Comparing methods with experiment: density

### K (Im-3m)
| source | value | notes |
|---|---|---|
| DFT (PBEsol) | 0.918 g/cm³ | calculated |
| r2SCAN meta-GGA | 0.85 g/cm³ | calculated |
| DFT (PBE) | 0.883 g/cm³ | calculated |
| r2SCAN+rVV10 | 0.87 g/cm³ | calculated |
| expt. | 0.86 g/cm³ | cubic, 293 K |
| expt. | 870 kg/m³, or 0.87 g/cm³ | bcc, 293 K |
| expt. | 862 kg/m³, or 0.862 g/cm³ | cubic, 298 K |
| expt. | 0.856 g/cm³ | near STP |

### purple plague (AuAl2) (Fm-3m)
| source | value | notes |
|---|---|---|
| DFT (PBE) | 7.496 g/cm³ | calculated |
| DFT (PBEsol) | 7.71 g/cm³ | calculated |
| revTPSS | 7.7 g/cm³ | calculated |
| r2SCAN meta-GGA | 7.68 g/cm³ | calculated |
| DFT-LDA | 7.89 g/cm³ | calculated |
| expt. | 7.5 g/cm³ | C1 |
| expt. | 7.71 g/cm³ | fcc, X-ray density from lattice constant |

### sulphohalite (Na6(SO4)2ClF)
| source | value | notes |
|---|---|---|
| r2SCAN meta-GGA | 2.53 g/cm³ | calculated |
| DFT (PBEsol) | 2.497 g/cm³ | calculated |
| HSE06 hybrid DFT | 2.48 g/cm³ | calculated |
| expt. | 2.5 g/cm³ | sulphohalite |
| expt. | 2.51 g/cm³ | sulfohalite |

### VO2 (Pnma)
| source | value | notes |
|---|---|---|
| DFT (PBE) | 3.48 g/cm³ | calculated |
| expt. | 4 g/cm³ | paramontroseite, orthorhombic |